Simulation summary

crystal & system & theory & remark & net p spin on the atom (in its PAW sphere) [electrons] \\
\hline
baddeleyite-type hafnium dioxide & Mo$_{\mathrm{Hf}}$, charge -2, spin 1, about C1 symmetry, nucleus: O with 3 Hf at 2.08 to 2.23 Å and 1 Mo at 2.29 Å, 2.29 Å from the atom with the most spin & HSE06 & this charge is never the stable one & 0.012 \\
α-quartz silicon(IV) oxide & C$_{\mathrm{Si}}$-Ge$_{\mathrm{Si}}$ associate, charge -1, spin 1/2, about C1 symmetry, nucleus: O with 1 Si at 1.60 Å and 1 Ge at 1.81 Å, 1.81 Å from the atom with the most spin & HSE06 & this charge is never the stable one & 0.026 \\